Relaxed structures from a DFT study of the reaction TiCpCl3* → TiCl3* + (Cp)* on Al-terminated γ-TiAl(110) precovered with 3.7 CH3CH(CH2)CH3 per nm²

They can include metastable forms and reference structures, such as a clean host or a free molecule. Learned potentials proposed many of the starting structures, and made any amorphous part.

A slab (Al48C20H45Ti36), relaxed in rev-vdW-DF2 with the first 48 atoms held:
149
Lattice="12.1905 0 0 -4.0635 11.2331 0 0 0 30" pbc="T T F"
Al 0 1.404 6
Al 4.064 1.404 6
Al 8.127 1.404 6
Al 0 4.212 6
Al 4.064 4.212 6
Al 8.127 4.212 6
Al 0 7.021 6
Al 4.064 7.021 6
Al 8.127 7.021 6
Al 0 9.829 6
Al 4.064 9.829 6
Al 8.127 9.829 6
Ti 2.032 0 7.404
Ti 6.095 0 7.404
Ti 10.159 0 7.404
Ti 2.032 2.808 7.404
Ti 6.095 2.808 7.404
Ti 10.159 2.808 7.404
Ti -2.032 5.617 7.404
Ti 2.032 5.617 7.404
Ti 6.095 5.617 7.404
Ti -2.032 8.425 7.404
Ti 2.032 8.425 7.404
Ti 6.095 8.425 7.404
Al 0 1.404 8.808
Al 4.064 1.404 8.808
Al 8.127 1.404 8.808
Al 0 4.212 8.808
Al 4.064 4.212 8.808
Al 8.127 4.212 8.808
Al 0 7.021 8.808
Al 4.064 7.021 8.808
Al 8.127 7.021 8.808
Al 0 9.829 8.808
Al 4.064 9.829 8.808
Al 8.127 9.829 8.808
Ti 2.032 0 10.212
Ti 6.095 0 10.212
Ti 10.159 0 10.212
Ti 2.032 2.808 10.212
Ti 6.095 2.808 10.212
Ti 10.159 2.808 10.212
Ti -2.032 5.617 10.212
Ti 2.032 5.617 10.212
Ti 6.095 5.617 10.212
Ti -2.032 8.425 10.212
Ti 2.032 8.425 10.212
Ti 6.095 8.425 10.212
Al 4.082 1.398 11.625
Al 8.118 1.379 11.612
Al 0 4.186 11.639
Al 4.063 4.248 11.593
Al 8.129 4.195 11.597
Al -0.004 6.994 11.619
Al 8.146 7.029 11.61
Al 0.008 9.805 11.613
Al 4.06 9.812 11.639
Al 8.139 9.873 11.626
Al -0.001 1.421 11.71
Al 4.048 7.039 11.691
Ti 6.126 5.646 12.945
Ti 2.104 0.019 13.019
Ti 6.085 2.806 12.968
Ti -2.028 8.42 13.002
Ti 6.153 8.505 13.026
Ti 2.115 2.849 13.065
Ti 10.049 2.772 13.133
Ti 10.13 5.529 13.059
Ti 1.986 5.609 13.144
Ti 1.952 8.373 13.146
Ti 2.005 11.139 13.052
Ti 10.114 0.03 13.16
Al 4.184 4.296 14.243
Al 0.008 4.099 14.311
Al 8.003 4.242 14.304
Al 8.139 7.037 14.344
Al 4.068 9.746 14.326
Al -0.078 9.836 14.328
Al 8.245 9.867 14.317
Al 7.899 1.377 14.353
Al -0.198 6.974 14.354
Al 4.169 1.417 14.712
C 9.85 1.43 15.143
H 10.55 2.326 15.11
Al 5.189 7.038 15.068
H 10.529 0.526 15.2
Al 1.159 1.268 15.161
H 2.414 6.048 15.166
C 1.733 6.954 15.161
H 2.425 7.854 15.15
H 8.004 1.613 16.398
C 9.119 1.521 16.542
H 5.286 2.83 16.529
H -0.083 7.113 16.461
C 4.399 2.167 16.609
C 1.03 6.978 16.581
H 3.537 2.855 16.731
H 9.338 3.693 16.713
H -1.835 9.951 16.709
H 0.833 4.803 16.758
H 1.288 9.126 16.849
H 4.944 10.592 16.813
H 6.161 0.112 17.015
C 4.949 6.596 17.005
H 5.557 5.678 17.143
H 3.905 6.265 17.136
H 7.125 8.339 17.108
C 0.939 1.16 17.155
C 9.493 2.784 17.319
C 9.306 0.26 17.376
H 0.12 1.848 17.435
C 1.178 5.667 17.352
C 1.471 8.19 17.401
H 7.953 10.559 17.352
H 1.847 1.632 17.574
H 10.554 2.76 17.612
H 2.226 5.473 17.627
H 2.548 8.139 17.623
H 10.358 0.141 17.657
C -2.222 10.027 17.738
H 3.789 0.509 17.836
C -3.371 11.035 17.848
C 5.917 0.651 17.946
C 4.543 1.309 17.873
H 4.777 8.556 17.905
H -2.564 9.023 18.04
H 6.686 1.426 18.104
C 5.317 7.608 18.099
C 6.814 7.912 18.077
H 8.886 2.866 18.233
H 7.395 6.987 18.235
H 8.705 0.304 18.296
H 0.582 5.702 18.277
H 0.919 8.238 18.353
H -1.387 10.299 18.402
H 1.923 11.173 18.785
H 7.092 8.626 18.867
C 4.292 2.136 19.141
H 3.285 2.58 19.139
H 5.019 2.964 19.205
C 0.345 0.014 19.328
H 11.649 0.655 19.454
H 3.81 6.915 19.529
C 4.894 7.106 19.484
H 5.408 6.159 19.721
H 1.187 0.508 19.84
H 8.28 10.293 19.845
H 4.393 1.523 20.053
H 5.144 7.835 20.273
